Simulation summary

formula  symmetry  case  functional  remark  result
Ca₃MgPd₈  P1, No. 1  neutral vacancy on the calcium sublattice (VCa) (next to 4 Ca and 12 Pd), 36-atom cell  PBEsol  -  density of states within about 0.4 eV of the Fermi level 0.534 states/eV per atom
Ca₂Ir₂GaAl  C2/c, No. 15  (001) facet, 4.2 Å film  r2SCAN+D3(BJ)+SOC  doubtful  density of states within about 0.2 eV of the Fermi level 0.387 states/eV per atom
Ti3Rh6FeCo2  C2/m  -  GAM  not the ground state; doubtful: it relaxed to a cell whose proportions differ from the given one's by over 8%  volume 14 Å³ per atom
Ca₂PbI₆  P3̄1m, No. 162  2D slab, 3 layers  HISS+SOC  -  calculated smallest direct gap 3.470 eV
Sc₄In₂AlN₇  Imm2, No. 44  neutral antisite aluminum on the indium sublattice (AlIn) (site 1 of 2), 28-atom cell, from the pure elements  PET-OMAD-S (machine-learned potential)  -  formation energy -2.8 eV
Ba₄Mg₄Al₃Ga  I4mm, No. 107  -  PET-OMAD-S (machine-learned potential)  -  volume 31 Å³ per atom
Zn₂BiSbO₆  R3̄, No. 148  selenium replacing oxygen (SeO), 1 in 18  HSE06  -  calculated widest gap near the Fermi level 3.668 eV; calculated gap between filled and empty levels 3.668 eV
PbFCl-type NdSF  -  (001) facet, 6.8 Å film  HISS  -  electron affinity 4.5 eV
HfWTi₂O₈  Cmmm, No. 65  -  HISS  doubtful  calculated band gap 0.2 eV
Ti₃Mo₂Si₃  Amm2, No. 38  neutral vacancy on the silicon sublattice (VSi) (site 3 of 4), 32-atom cell  r2SCAN+SOC  -  density of states within about 0.4 eV of the Fermi level 0.717 states/eV per atom
Hf₅AlPb₂  I4/mcm, No. 140  -  optB88-vdW  -  calculated band gap 0.0 eV
KNa₂VO₄  I4̄2m, No. 121  (100) facet, 8.6 Å film  HSE06  -  mean distance to the nearest neighbour 1.963 Å; distance between the film's outermost nuclei 7.594 Å; shortest distance between two atoms 1.681 Å
PtNi₁₂Sb₃  P4/mmm, No. 123  cobalt replacing nickel (CoNi) (site 5 of 5), 8.33% Co  r2SCAN  -  spin polarisation near the Fermi level -33.69 %; net spin moment of the cell 3.629 μB; largest spin moment on one atom 1.313 μB
Hf3Rh4In  R-3m  neutral In vacancy, 32-atom cell  PBEsol  -  density of states within about 0.4 eV of the Fermi level 0.699 states/eV per atom
Co₅Se₈  I4̄m2, No. 119  neutral antisite selenium on the cobalt sublattice (SeCo) (4-fold site), 26-atom cell  PBEsol  -  density of states within about 0.4 eV of the Fermi level 0.642 states/eV per atom
Sr4TiCoO8  Cmmm  neutral O vacancy (next to 1 Co), 28-atom cell, from the pure elements  r2SCAN  doubtful: the run may have ended in a false, metastable or unconverged electronic or spin state  formation energy 3.3 eV
Ir₂Ni  Pnma, No. 62  (001) facet, 7.9 Å film  HSE06  -  work function 5.1 eV
Sc2AsSb  P4/mmm  Bi substituting for As, 1 in 8  optB86b-vdW  -  density of states within about 0.4 eV of the Fermi level 0.196 states/eV per atom
Sc₄GaGeC₂  P6̄m2, No. 187  (112̄0) facet, 6.5 Å film  MACE-MPA-0 (machine-learned potential)  -  surface energy 1.2 J/m²
WMoNbC₃  Pm, No. 6  -  r2SCAN  -  bulk modulus 343 GPa
Ca₃Ga₂Ge₄  C2/m, No. 12  -  PET-MAD-S 1.6 (machine-learned potential)  -  lowest optical phonon at the zone centre (negative if imaginary) 66.80 cm⁻¹
RuIr₂Cu₂Al₄  C2, No. 5  gold replacing ruthenium (AuRu), 1 in 4  PBEsol  -  density of states within about 0.4 eV of the Fermi level 0.579 states/eV per atom
MnFe4Co2Ni  I4/mmm  -  BEEF-vdW  -  density of states within about 0.4 eV of the Fermi level 0.954 states/eV per atom; spin polarisation near the Fermi level -34.08 %; largest spin moment on one atom 2.691 μB
Sc₅GeTe₄  I4/m, No. 87  (110) facet, 12.9 Å film  PBEsol  -  density of states within about 0.2 eV of the Fermi level 0.639 states/eV per atom
SrVZnF₆  P312, No. 149  (112̄0) facet, 5.4 Å film  vdW-DF-cx  -  electron affinity 2.4 eV
ZrMnRh₂  Fm3̄m, No. 225  (110) facet, 4.4 Å film  HSE06  -  calculated band gap 0.0 eV
Nb₃CN₂  Cmc2₁, No. 36  -  HSE06  -  density of states within about 0.4 eV of the Fermi level 0.277 states/eV per atom
HfTaS₂Se₂  -  titanium replacing hafnium (TiHf) in a sheet, 1 in 6  PBEsol  doubtful  work function 5.0 eV
Mg₂FeCo₃  R3̄m, No. 166  neutral antisite cobalt on the iron sublattice (CoFe), 24-atom cell, from the pure elements  rev-vdW-DF2  doubtful: it includes the strain energy of another functional's geometry  formation energy -0.1 eV
RhNi₃Se₈  P3̄m1, No. 164  -  r2SCAN  doubtful: it includes the strain energy of another functional's geometry  formation energy -0.4 eV per atom
Ti₅RuFe₄  P4/mmm, No. 123  niobium replacing titanium (NbTi) (site 1 of 3), 1 in 20  MS-B86bl  doubtful  density of states within about 0.4 eV of the Fermi level 0.417 states/eV per atom
CaCuSb  P6₃/mmc, No. 194  strontium replacing calcium (SrCa), 1 in 8  PBEsol  -  density of states within about 0.4 eV of the Fermi level 0.196 states/eV per atom